PET-OMAD-S+D3(BJ) (machine-learned potential) predicts that trigonal Mg3 S1 Te2 (P$\bar{3}$m1, #164) (+2% (10$\bar{1}$0) biaxial strain, out-of-plane dimension fixed) has a min. optical phonon freq. at Γ (imag. as negative) of 71.94 cm⁻¹.
DFT (LDA) gives monoclinic Ga2 S2 Te1 (Cc, #9) (uniaxially strained by +3% along [100]) a computed direct gap E$_g$,dir of 1.538 eV.
DFT (r2SCAN) predicts that orthorhombic B2 Ga1 In1 N4 (Amm2, #38) has a min. optical phonon freq. at Γ (imag. as negative) of 122.3 cm⁻¹, a mean clamped-ion dielectric constant of 5.908 and a mean long-wavelength refractive index of 2.431.
DFT (PBEsol) gives orthorhombic Ba2 Lu2 O5 (Ima2, #46) (remark: doubtful) a hole effective mass m$_h$* harmonically averaged over directions of 0.853 m0.